Calculated properties

We ran r²SCAN on tetragonal HfO6SnSr2(100) surface (I4/m) (5.8 Å thin film) and found that its E_surf is 1.23 J m⁻².
When tetragonal HfNi2Si2(100) surface (I4/mmm) (5.6 Å thin film) is calculated with WC (remark: doubtful: it includes the strain energy of another functional's geometry), the E_surf is 2.60 J m⁻².
We ran GGA-PBEsol on t-zirconia(100) surface (5.4 Å thin film) and found that its E_surf is 1.77 J m⁻². When ZrO2 (tetragonal, P42/nmc) is measured, the mean surface energy is 0.9 J/m² (powder, nanostructure, surface enthalpy, nanocrystalline, area from XRD crystallite size, oxide melt solution calorimetry).
We ran GGA-PBEsol on trigonal HgMgS3Zn(11-20) surface (P3m1) (7.9 Å thin film) and found that its E_surf is 0.40 J m⁻².
We ran PET-MAD-S 1.6 (machine-learned potential) on hexagonal AlBaSi(11-20) surface (P-6m2) (6.4 Å thin film) and found that its E_surf is 0.90 J m⁻².
We ran GGA-PBEsol on monoclinic ordered Hf0.8Zr0.2C(110) surface (C2/m) (9.3 Å thin film) and found that its E_surf is 3.84 J m⁻².
When the (110) surface of GeSiO4 (C2221) (15.0 Å film) is calculated with GGA-PBE (remark: doubtful: it includes the strain energy of another functional's geometry), the E_surf is 1.00 J m⁻².
We ran DFT-LDA on hexagonal zinc selenide(10-10) surface (14.0 Å thin film) (remark: doubtful: it includes the strain energy of another functional's geometry) and found that its E_surf is 0.53 J m⁻². Experiment gives ZnSe (F-43m) a surface energy of 0.6 J/m² ((110) face, fracture energy, fracture experiments).
When tetragonal ordered Ga0.8Al0.2P(100) surface (I-4m2) (3.9 Å thin film) is calculated with RPBE (remark: doubtful: it includes the strain energy of another functional's geometry), the E_surf is 0.54 J m⁻².
When high-temperature barium germanate(001) surface (19.3 Å thin film) is calculated with SevenNet-0 (machine-learned potential), the E_surf is 0.39 J m⁻².
When hexagonal close-packed aluminum(11-20) surface (15.8 Å thin film) is calculated with GGA-PBE, the E_surf is 0.97 J m⁻². Measurements on Al (fcc, Fm-3m) find a mean surface energy of 1.14 J/m².
When rhombohedral CSi3(11-20) surface (R3m) (8.2 Å thin film) is calculated with r²SCAN, the E_surf is 1.03 J m⁻².
We ran GGA-PBE on cubic Nb3W(110) surface (Fm-3m) (4.6 Å thin film) and found that its E_surf is 2.38 J m⁻².
We ran GGA-PBE on the (10-11) surface of trigonal Mg3P2 (magnesium phosphide) (P-3m1) (12.5 Å thin film) (remark: doubtful: it includes the strain energy of another functional's geometry) and found that its E_surf is 0.92 J m⁻².
When tetragonal Ca2Sb(100) surface (I4/mmm) (9.4 Å thin film) is calculated with PET-OMat-S (machine-learned potential), the E_surf is 0.50 J m⁻².
We ran PET-OMat-S (machine-learned potential) on orthorhombic Ag3Sb(100) surface (Pmmn) (12.0 Å thin film) and found that its E_surf is 0.43 J m⁻².